Simulation summary

We ran DFT (r2SCAN) on LaBe2H7 [P1] and found that its atomic volume is 10.2 Å³ per atom.